Simulation summary

Formula; Space group; System; Functional; Remark; Result
Ti2CrPt; Fm-3m; -; DFT (PBEsol); doubtful; average DOS within approximately ±0.2 eV of the Fermi level 0.314 states/eV per atom
Sr2TiNbO6; P4/mmm; +3% equibiaxial strain in (001), other strain components zero; DFT (PBEsol); -; "average DOS within approximately ±0.2 eV of the Fermi level 0.228 states/eV per atom; strain energy 28.82 meV atom⁻¹; mean in-plane stress σ∥ (positive = tensile) 11.38 GPa"
PdPb2; I4/mcm; -1.5% uniaxial strain along [001]; DFT (PBEsol); -; average DOS within approximately ±0.2 eV of the Fermi level 0.504 states/eV per atom
TaTiC2; P4/mmm; +1.6% uniaxial strain parallel to [100]; DFT-LDA; -; "average DOS within approximately ±0.2 eV of the Fermi level 0.300 states/eV per atom; average Fermi velocity 6.873 10⁵ m/s"
AgNiCuAl; P4mm; -; PW91; -; average DOS within approximately ±0.2 eV of the Fermi level 0.384 states/eV per atom
Ni3Zn3GaSb; Amm2; ε_biax = -1.2% in the (001) plane; WC; -; average DOS within approximately ±0.2 eV of the Fermi level 0.427 states/eV per atom
AuGaSeTe; P4mm; -; SCAN; -; "average DOS within approximately ±0.2 eV of the Fermi level 0.428 states/eV per atom; average Fermi velocity 7.200 10⁵ m/s"
ZrTiVN; P-6m2; -; DFT (PBE); -; average DOS within approximately ±0.2 eV of the Fermi level 1.137 states/eV per atom